Pca2₁ HfO2 with 3.12% Sr on cation sites, compensated by vacancies on 1.56% of O sites, polar-phase (001) in-plane lattice, ε_∥ = +1%, this phase in its lowest-energy epitaxial orientation, single quasirandom Hf31SrO63 supercell / r²SCAN (remark: not checked against measurements) / smallest of the three pseudocubic lattice parameters: 5.017 Å / length of the middle pseudocubic axis: 5.086 Å / longest pseudocubic lattice constant: 5.312 Å
(11-20) 180° domain wall in wurtzite AgI, armchair IDB / HSE06 on r2SCAN+rVV10 geometries (remark: not checked against measurements; small changes of the gap are unreliable) / calculated electronic band gap (of a single domain, on the supercell's k-mesh): 2.5 eV / calculated electronic band gap (with the walls, on the supercell's k-mesh): 2.5 eV / VBM position relative to the single-domain VBM: -0.02 eV / conduction-band edge shift relative to a single domain: -0.09 eV
pristine copper (111) substrate, C atom (bonded to H, O and C) of intact adsorbed MeCHO, coverage = 1.14/nm2 / RPBE ΔSCF on r2SCAN+rVV10 geometries / binding energy of the C 1s photoemission line (zero at the Fermi level, calibrated using one measured line): 285.68 eV
W_Ni at the Σ3 (111)[1-10] STGB in CsCl-type NiAl, 1 solute atom per 0.57 nm² / RPBE (remark: not checked against measurements) / E_seg at the most stable segregation site, relative to a substitutional site in bulk NiAl (negative if bound): -0.45 eV
slab model of the orthorhombic Pca21 Hf0.5Zr0.5O2 (100) surface (free-standing, 6 cation layers), P_s along c, interleaved Hf and Zr atomic layers, double-sided NH3 adsorption, 1 per side per 26 Å² cell / r2SCAN+rVV10 (remark: not checked against measurements) / polar displacement ratio u_mid/u_bulk (mid-film component along u_bulk): 94 % / absolute in-plane polar displacement of the cations with respect to the anions at mid-film: 0.272 Å / out-of-plane cation displacement relative to the anions at the slab centre (towards the positive face): 0.006 Å
amorphous SiO2 surface carrying 4.1 × 10¹⁴ OH/cm², band of the symmetric C-H stretch of CH2 bonded to C and N (mixed with the symmetric C-H stretch of CH3 bonded to N; 2 modes per cell) at the reacting site before the step O-H* + O-Hf(NEtMe)3* → (O)2Hf(NEtMe)2* + HNEtMe (earlier: Hf(NEtMe)4 binds at O-H and loses NEtMe as HNEtMe), 1.5 nm² supercell / rev-vdW-DF2 (remark: one small patch, and a learned potential made the glass) / avg. bond length (stretching bonds): 1.112 Å
free pair of neutral nickel and strontium atoms, lowest-lying state found, unrestricted orbitals / scalar-relativistic r2SCAN / spin-squared expectation value ⟨S²⟩ at 0.25 Å: 0.00 / spin-squared expectation value ⟨S²⟩ at 0.3 Å: 2.01 / spin-squared expectation value ⟨S²⟩ at 0.35 Å: 2.01 / spin-squared expectation value ⟨S²⟩ at 0.4 Å: 2.02 / spin-squared expectation value ⟨S²⟩ at 0.45 Å: 2.01 / spin-squared expectation value ⟨S²⟩ at 0.5 Å: 2.03
Pt_ad on free-standing ML h-BN / HSE06 (remark: not checked against measurements) / binding energy of the free neutral atom to the sheet (positive if bound): 1.15 eV